DFT results

crystal	space group	functional	remark	net magnetic moment μ [μ_B/atom]
LiCdInS2	P3m1	DFT-HSE06	-	0.0
Cs2SnAs2	Ibam	DFT-r2SCAN	-	0.0
WH2	Fm-3m	DFT-r2SCAN	-	0.0
NaVO3	Ama2	DFT-r2SCAN	-	0.0
KNaHg2Bi2	P-4m2	DFT-r2SCAN	-	0.0
CaTc4P2	Cmmm	DFT-r2SCAN	-	0.0
HoVO4	I41/amd	DFT-r2SCAN	4f moments left out	0.0
Au2Pb3Bi	P-4m2	DFT-r2SCAN	-	0.0
Ca3SbN	Pm-3m	r²SCAN+rVV10	-	0.0
CsHgCl	P4/nmm	DFT-HSE06	-	0.0
ScHfZr2	P-6m2	DFT-r2SCAN	-	0.0
RbKNa2O2	Pmma	DFT-r2SCAN	-	0.0